Formula	Symmetry	Case	Method	Remark	Result
Na2PbO2 (sodium plumbite)	P212121, #19	-	GGA-PBEsol	-	formation energy -1.27 eV per atom
(001)-oriented diamond cubic silicon surface	Fd-3m, #227	H-terminated 13.7 Å slab	r²SCAN	-	electron affinity 3.83 eV
Ge3Si11	Cm, #8	neutral Vac_Ge defect (site 2 of 3), Ge-rich limit, 56-atom supercell	PW91	doubtful: it includes the strain energy of another functional's geometry	formation energy 3.06 eV
AlIn2Sb2As	P3m1, #156	-	PET-OMAD-S (machine-learned potential)	-	volume 30.6 Å³ per atom